First-principles data

LAK on r²SCAN geometries predicts that an O atom (bonded to 1 In, 1 Ga and 2 Zn; to 1 Ga and 2 Zn without the defect; 2.69 Å from the defect) at interstitial H (charge -1; as H on metal; nearest metals Zn at 1.6 Å, In at 1.9 Å, Zn at 2.9 Å, In at 3.1 Å and Ga at 3.2 Å) in amorphous InGaZnO4 cooled from the melt at 270 K/ps (remark: such values missed their lab check; a learned potential made the glass; usually not the lowest form at this charge) has a ¹⁷O NMR quadrupolar coupling parameter C_Q of -4.10 MHz.